DFT results

Formula, Theory, Remark, Nearest-neighbor W distance at the saddle point of the minimum-barrier hop [angstrom], Height above the topmost atom of the clean surface at the saddle point of the lowest-barrier hop [angstrom], Bader charge at the saddle point of the lowest-barrier hop [e], Hirshfeld spin moment (absolute value) of the diffusing adatom at the top of the lowest hopping barrier [μ_B]
single Mo adatom on W(110) with Mg in a quarter of its top layer, r2SCAN+rVV10, the added element's arrangement is assumed, 2.29, 1.49, -0.17, 2.69